Q: What does PBEsol give for monoclinic SnGeSe₄ [No. 14] (uniaxial [010] strain of -0.8%)?
A: The cell volume per atom is 25.7 A^3/atom.

Task: estimate the WC result for tetragonal CuScSe₂ [No. 141].
Answer: density of states N(E) averaged over approximately EF ± 0.2 eV 0.242 states/eV per atom